Calculated properties

## tetragonal HfTaTi₂N₄ (I4/mmm, no. 139)
PET-OMAD-S (machine-learned potential) results
single-crystal elastic constant C44: 89.45 GPa
Poisson's ratio ν_H in the Hill approximation: 0.288
isotropic aggregate V_P: 6.681 km s⁻¹
transverse elastic wave velocity in the polycrystal: 3.643 km s⁻¹
Debye temperature from elastic wave velocities: 558.2 K

## WTi4C5 (I4/m)
PET-OMAD-S (machine-learned potential) results
single-crystal elastic constant C44: 142.0 GPa
Poisson's ratio ν_H in the Hill approximation: 0.240
isotropic aggregate V_P: 8.275 km s⁻¹
transverse elastic wave velocity in the polycrystal: 4.839 km s⁻¹
Debye temperature from elastic wave velocities: 744.0 K

## tetragonal Sc₃Ni₂Zn (P4/mmm, no. 123)
PBEsol results
single-crystal elastic constant C44: 49.92 GPa
Poisson's ratio ν_H in the Hill approximation: 0.300
isotropic aggregate V_P: 5.588 km s⁻¹
transverse elastic wave velocity in the polycrystal: 2.986 km s⁻¹
Debye temperature from elastic wave velocities: 393.4 K

## tetragonal Pd₃NiSi₂ (P4̄m2, no. 115)
PET-OMat-S (machine-learned potential) results
single-crystal elastic constant C44: 42.78 GPa
Poisson's ratio ν_H in the Hill approximation: 0.389
isotropic aggregate V_P: 5.077 km s⁻¹
transverse elastic wave velocity in the polycrystal: 2.168 km s⁻¹
Debye temperature from elastic wave velocities: 296.4 K

## tetragonal MgFePt₂ (P4/mmm, no. 123)
EAM (force field) results
remark: doubtful: it relaxed to a cell whose proportions differ from the given one's by over 8%
single-crystal elastic constant C44: 30.09 GPa
Poisson's ratio ν_H in the Hill approximation: 0.365
isotropic aggregate V_P: 3.712 km s⁻¹
transverse elastic wave velocity in the polycrystal: 1.709 km s⁻¹
Debye temperature from elastic wave velocities: 231.9 K

## MgScTi (I4mm)
PET-MAD-S 1.6 (machine-learned potential) results
single-crystal elastic constant C44: 50.84 GPa
Poisson's ratio ν_H in the Hill approximation: 0.281
isotropic aggregate V_P: 5.628 km s⁻¹
transverse elastic wave velocity in the polycrystal: 3.107 km s⁻¹
Debye temperature from elastic wave velocities: 371.6 K

## rhombohedral Ga₇AlAs₇Bi (R3m, no. 160)
PBEsol results
single-crystal elastic constant C44: 31.02 GPa
Poisson's ratio ν_H in the Hill approximation: 0.273
isotropic aggregate V_P: 4.483 km s⁻¹
transverse elastic wave velocity in the polycrystal: 2.503 km s⁻¹
Debye temperature from elastic wave velocities: 288.7 K

## tetragonal ZrPtO₄ (I4₁md, no. 109)
SevenNet-l3i5+D3(BJ) (machine-learned potential) results
single-crystal elastic constant C44: 63.50 GPa
Poisson's ratio ν_H in the Hill approximation: 0.382
isotropic aggregate V_P: 6.056 km s⁻¹
transverse elastic wave velocity in the polycrystal: 2.643 km s⁻¹
Debye temperature from elastic wave velocities: 385.4 K

## tetragonal BaCaCu (P4/nmm, no. 129)
PET-OMAD-S (machine-learned potential) results
single-crystal elastic constant C44: 7.55 GPa
Poisson's ratio ν_H in the Hill approximation: 0.293
isotropic aggregate V_P: 2.845 km s⁻¹
transverse elastic wave velocity in the polycrystal: 1.539 km s⁻¹
Debye temperature from elastic wave velocities: 161.4 K

## rhombohedral Sn₃Ge₇ (R3m, no. 160)
PET-OMAD-S (machine-learned potential) results
single-crystal elastic constant C44: 17.84 GPa
Poisson's ratio ν_H in the Hill approximation: 0.312
theoretical Vickers hardness (H_v, empirical model): 3.363 GPa
isotropic aggregate V_P: 3.858 km s⁻¹
transverse elastic wave velocity in the polycrystal: 2.017 km s⁻¹
Debye temperature from elastic wave velocities: 226.1 K

## tetragonal HgSnAs₂ (I4̄2d, no. 122)
PBEsol results
single-crystal elastic constant C44: 32.56 GPa
Poisson's ratio ν_H in the Hill approximation: 0.310
isotropic aggregate V_P: 3.550 km s⁻¹
transverse elastic wave velocity in the polycrystal: 1.862 km s⁻¹
Debye temperature from elastic wave velocities: 203.9 K

## trigonal In₂Ga₃AlSb₆ (P3m1, no. 156)
PET-MAD-S 1.6 (machine-learned potential) results
single-crystal elastic constant C44: 20.57 GPa
Poisson's ratio ν_H in the Hill approximation: 0.267
theoretical Vickers hardness (H_v, empirical model): 3.858 GPa
isotropic aggregate V_P: 3.880 km s⁻¹
transverse elastic wave velocity in the polycrystal: 2.187 km s⁻¹
Debye temperature from elastic wave velocities: 230.6 K

## cubic Co₄Ti₃Fe (Im3̄m, no. 229)
PBEsol results
single-crystal elastic constant C44: 54.44 GPa
highest spin magnetic moment among all atomic sites: 2.471 Bohr magnetons
Poisson's ratio ν_H in the Hill approximation: 0.447

## rhombohedral SrPH (R3m, no. 160)
PET-OMat-S (machine-learned potential) results
single-crystal elastic constant C44: 28.52 GPa
Poisson's ratio ν_H in the Hill approximation: 0.251
isotropic aggregate V_P: 4.460 km s⁻¹
transverse elastic wave velocity in the polycrystal: 2.571 km s⁻¹
Debye temperature from elastic wave velocities: 307.9 K

## rhombohedral RbScTe₂ (R3̄m, no. 166)
PET-OMat-S (machine-learned potential) results
single-crystal elastic constant C44: 18.51 GPa
Poisson's ratio ν_H in the Hill approximation: 0.248
isotropic aggregate V_P: 3.375 km s⁻¹
transverse elastic wave velocity in the polycrystal: 1.953 km s⁻¹
Debye temperature from elastic wave velocities: 197.8 K

## cubic HfAuGa (F4̄3m, no. 216)
PBEsol results
single-crystal elastic constant C44: 72.64 GPa
Poisson's ratio ν_H in the Hill approximation: 0.321
isotropic aggregate V_P: 4.119 km s⁻¹
transverse elastic wave velocity in the polycrystal: 2.117 km s⁻¹
Debye temperature from elastic wave velocities: 260.7 K

## TlInCl3 (R3)
SevenNet-0 (machine-learned potential) results
single-crystal elastic constant C44: 4.83 GPa
Poisson's ratio ν_H in the Hill approximation: 0.410
isotropic aggregate V_P: 2.408 km s⁻¹
transverse elastic wave velocity in the polycrystal: 0.941 km s⁻¹
Debye temperature from elastic wave velocities: 98.63 K

## NbTi3C2N2 (I4/mmm)
PET-OMAD-S (machine-learned potential) results
single-crystal elastic constant C44: 134.9 GPa
Poisson's ratio ν_H in the Hill approximation: 0.228
isotropic aggregate V_P: 8.825 km s⁻¹
transverse elastic wave velocity in the polycrystal: 5.236 km s⁻¹
Debye temperature from elastic wave velocities: 803.6 K

## rhombohedral Al₇P₃As₂Sb₂ (R3m, no. 160)
PET-OMat-S (machine-learned potential) results
single-crystal elastic constant C44: 31.87 GPa
Poisson's ratio ν_H in the Hill approximation: 0.264
theoretical Vickers hardness (H_v, empirical model): 5.439 GPa
isotropic aggregate V_P: 5.807 km s⁻¹
transverse elastic wave velocity in the polycrystal: 3.290 km s⁻¹
Debye temperature from elastic wave velocities: 377.3 K

## tetragonal Ga₄SnSb₂Se (I4̄2m, no. 121)
SevenNet-l3i5+D3(BJ) (machine-learned potential) results
single-crystal elastic constant C44: 13.65 GPa
Poisson's ratio ν_H in the Hill approximation: 0.395
isotropic aggregate V_P: 3.725 km s⁻¹
transverse elastic wave velocity in the polycrystal: 1.554 km s⁻¹
Debye temperature from elastic wave velocities: 173.3 K

## hexagonal Pd₃Al (P6₃/mmc, no. 194)
EAM (force field) results
single-crystal elastic constant C44: 27.52 GPa
Poisson's ratio ν_H in the Hill approximation: 0.375
isotropic aggregate V_P: 4.604 km s⁻¹
transverse elastic wave velocity in the polycrystal: 2.058 km s⁻¹
Debye temperature from elastic wave velocities: 278.5 K

## rhombohedral MgSc₂HfO₆ (R3, no. 146)
MACE-MPA-0 (machine-learned potential) results
single-crystal elastic constant C44: 78.56 GPa
Poisson's ratio ν_H in the Hill approximation: 0.282
isotropic aggregate V_P: 6.887 km s⁻¹
transverse elastic wave velocity in the polycrystal: 3.795 km s⁻¹
Debye temperature from elastic wave velocities: 552.0 K

## YCoNiB2 (I-4m2)
SevenNet-0 (machine-learned potential) results
single-crystal elastic constant C44: 69.95 GPa
Poisson's ratio ν_H in the Hill approximation: 0.281
isotropic aggregate V_P: 6.175 km s⁻¹
transverse elastic wave velocity in the polycrystal: 3.411 km s⁻¹
Debye temperature from elastic wave velocities: 494.8 K

## tetragonal DyTi₂Co₂ (I4/mmm, no. 139)
SevenNet-0 (machine-learned potential) results
remark: doubtful: it relaxed to a cell whose proportions differ from the given one's by over 8%
single-crystal elastic constant C44: 36.65 GPa
Poisson's ratio ν_H in the Hill approximation: 0.391
isotropic aggregate V_P: 4.777 km s⁻¹
transverse elastic wave velocity in the polycrystal: 2.023 km s⁻¹
Debye temperature from elastic wave velocities: 266.1 K